First-principles data

elementary step AlCl4* + * → AlCl3* + Cl* on Al3Ti(110) with Al termination by harmonic transition-state theory on r2SCAN+rVV10//rev-vdW-DF2 (remark: the same calculation in rev-vdW-DF2 missed its lab check on barriers) => log10(k$_f$/s⁻¹) at 200 °C 12.1, log10(k$_f$/s⁻¹) at 300 °C 12.2, log10(k$_f$/s⁻¹) at 400 °C 12.2, log10 of the reverse rate constant in s⁻¹ at 300 °C, per site at unit coverages 8.5